DFT results

* tetragonal perovskite PTO, ε_[110] = -1.6%, uniaxial: r2SCAN lowest Γ-point phonon frequency excluding acoustic modes (imaginary reported as negative) 98.07 cm^-1
* K2TaNbO6 (space group P4/mmm), +4.5% uniaxial strain along [100], other dimensions held: PET-OMat-S (machine-learned potential) lowest Γ-point phonon frequency excluding acoustic modes (imaginary reported as negative) -359.8 cm^-1
* Ge1 O2 Zn1 (space group Cmmm, no. 65): PBE lowest Γ-point phonon frequency excluding acoustic modes (imaginary reported as negative) -180.9 cm^-1
* Mg2 O6 Si1 Ti1 (space group Cm, no. 8): SevenNet-l3i5 (machine-learned potential) lowest Γ-point phonon frequency excluding acoustic modes (imaginary reported as negative) 106.4 cm^-1
* SnSi3 (space group Fmm2), -1.5% biaxial strain in the (010) plane: SevenNet-l3i5 (machine-learned potential) lowest Γ-point phonon frequency excluding acoustic modes (imaginary reported as negative) 132.0 cm^-1
* Ge1 La2 O7 Si1 (space group Cm, no. 8), with the lattice vectors of In2GeSiO7: r2SCAN lowest Γ-point phonon frequency excluding acoustic modes (imaginary reported as negative) -44.22 cm^-1, mean electronic dielectric constant ε∞ 3.708, zero-frequency electronic refractive index (directional average) 1.926
* gamma-InSe (space group R3m), +3% uniaxial strain along [0001]: PBE+D3(BJ) lowest Γ-point phonon frequency excluding acoustic modes (imaginary reported as negative) 37.64 cm^-1
* N2 Nb1 Ru1 (space group P4/mmm, no. 123), at p = 12 GPa: PBE lowest Γ-point phonon frequency excluding acoustic modes (imaginary reported as negative) -256.6 cm^-1
* Sc3BPb (space group Pm-3m): PBE lowest Γ-point phonon frequency excluding acoustic modes (imaginary reported as negative) 107.0 cm^-1
* TaW2Mo2 (space group Cm): EAM (force field) lowest Γ-point phonon frequency excluding acoustic modes (imaginary reported as negative) 130.0 cm^-1
* ordered ScGa0.5Al0.5O3 (space group R3, no. 146): r2SCAN lowest Γ-point phonon frequency excluding acoustic modes (imaginary reported as negative) 201.3 cm^-1
* Mg3Ag2S4 (space group P-43m): PET-OMat-S (machine-learned potential) lowest Γ-point phonon frequency excluding acoustic modes (imaginary reported as negative) 55.75 cm^-1
* Hg1 S2 Sn1 (space group R-3m, no. 166): LDA lowest Γ-point phonon frequency excluding acoustic modes (imaginary reported as negative) 81.36 cm^-1
* Co1 Sb6 Te2 (space group P-62m, no. 189): LDA lowest Γ-point phonon frequency excluding acoustic modes (imaginary reported as negative) -59.02 cm^-1
* dhcp aluminum, biaxial ε∥ = +1%, (0001) plane: MEAM (force field) lowest Γ-point phonon frequency excluding acoustic modes (imaginary reported as negative) 95.06 cm^-1
* Cu1 Se3 Ta1 (space group Amm2, no. 38): PET-OMAD-S (machine-learned potential) lowest Γ-point phonon frequency excluding acoustic modes (imaginary reported as negative) 53.82 cm^-1
* fluorite-type cobalt disilicide (space group Fm-3m, no. 225), +2% biaxial strain in (001), no Poisson relaxation: GFN1-xTB (tight binding) lowest Γ-point phonon frequency excluding acoustic modes (imaginary reported as negative) 259.7 cm^-1
* chalcopyrite ZnSnAs2 (space group I-42d), at 3 GPa: PET-OMat-S (machine-learned potential) lowest Γ-point phonon frequency excluding acoustic modes (imaginary reported as negative) 51.13 cm^-1
* As2 In3 P1 (space group Pmm2, no. 25), biaxial ε∥ = +2%, (001) plane: GFN1-xTB (tight binding) lowest Γ-point phonon frequency excluding acoustic modes (imaginary reported as negative) 21.66 cm^-1
* CdCl2-type nickel(II) chloride, biaxial ε∥ = -2%, (0001) plane: r²SCAN+rVV10 lowest Γ-point phonon frequency excluding acoustic modes (imaginary reported as negative) 180.0 cm^-1
* ordered Si0.5Ge0.5 (space group Pmma, no. 51), under +5.4% shear between [010] and [100]: Tersoff (force field) lowest Γ-point phonon frequency excluding acoustic modes (imaginary reported as negative) 177.6 cm^-1
* β-tin Si (space group I41/amd), -1% biaxial strain in the (001) plane: GFN1-xTB (tight binding) lowest Γ-point phonon frequency excluding acoustic modes (imaginary reported as negative) 139.1 cm^-1
* ordered AgMg0.5Zn0.5H3 (space group Fm-3m, no. 225): PET-OMat-S (machine-learned potential) lowest Γ-point phonon frequency excluding acoustic modes (imaginary reported as negative) -855.2 cm^-1
* Au1 Na1 Se1 (space group P4/nmm, no. 129): WC lowest Γ-point phonon frequency excluding acoustic modes (imaginary reported as negative) -66.95 cm^-1